Calculated properties

A (010) slab of AlGa2NAs2 (space group Imm2, orthorhombic) (slab thickness = 7.7 Å) was studied in GGA-PBE, where its mean nearest-neighbor separation equals 2.187 Å, its vertical distance between the film's topmost and bottommost nuclei equals 6.466 Å and its shortest interatomic distance d_min equals 1.932 Å.
The (100) surface of ZrTi4N5 (space group C2/m) (13.1 Å film) was studied in GGA-PBEsol, where its mean nearest-neighbor separation equals 2.024 Å, its vertical distance between the film's topmost and bottommost nuclei equals 11.93 Å and its shortest interatomic distance d_min equals 1.887 Å.
Within GGA-PBE, the (010) surface of CoNiGeSi (space group Pmc21) (17.7 Å film) is found to have a mean nearest-neighbor separation of 2.297 Å, a vertical distance between the film's topmost and bottommost nuclei of 16.36 Å and a shortest interatomic distance d_min of 2.240 Å.
A (001) slab of Hf3C2N (space group Immm, orthorhombic) (slab thickness = 14.6 Å) was studied in GGA-PBEsol, where its mean nearest-neighbor separation equals 2.233 Å, its vertical distance between the film's topmost and bottommost nuclei equals 12.89 Å and its shortest interatomic distance d_min equals 2.151 Å.
A (100) slab of TaTiSi4 (space group Pmma, orthorhombic) (slab thickness = 3.6 Å) was studied in DFT-LDA, where its mean nearest-neighbor separation equals 2.442 Å, its vertical distance between the film's topmost and bottommost nuclei equals 2.236 Å and its shortest interatomic distance d_min equals 2.343 Å.
Within PBE+D3(BJ), a 2D form of ReW3S6Se2 (space group Cm, monoclinic) (2L) is found to have a mean nearest-neighbor separation of 2.425 Å, a geometric thickness (center to center of the outermost atoms) of 9.562 Å and a mean spacing of neighbouring layers of 6.170 Å.
A (111) slab of L12-ordered PtFe3 (slab thickness = 4.2 Å) was studied in GGA-PBEsol, where its mean nearest-neighbor separation equals 2.560 Å, its vertical distance between the film's topmost and bottommost nuclei equals 2.110 Å and its shortest interatomic distance d_min equals 2.548 Å.
Within GGA-PBE, a (010) slab of Ti5ZrN6 (space group C2/m, monoclinic) (slab thickness = 9.2 Å) is found to have a mean nearest-neighbor separation of 2.056 Å, a vertical distance between the film's topmost and bottommost nuclei of 7.595 Å and a shortest interatomic distance d_min of 2.010 Å.